DFT results

Within r2SCAN meta-GGA, SbCu in P6₃/mmc is found to have a phonon-limited basal-plane resistivity at 300 K of 13.63 uOhm cm, a ρc (phonon-limited, 300 K) of 12.97 uOhm cm, a λ of 0.678 and an electronic mean free path at T = 300 K of 6.967 nm.